SiO2 on Si(111) (model 2), Si atom (bonded to 1 H at 1.46 Å and 3 O at 1.61 to 1.62 Å; 1.2 Å into the amorphous SiO2 from the interface) in a stack by r2SCAN ΔSCF on HSE06 geometries (remark: atoms' shifts narrowly missed their lab check; one small model of the interface; the frozen core made Si's shifts 12% too large in test molecules; includes this model's interface dipole) → E_B − ⟨E_B⟩ for Si 2p (average taken inside the Si layer) 2.94 eV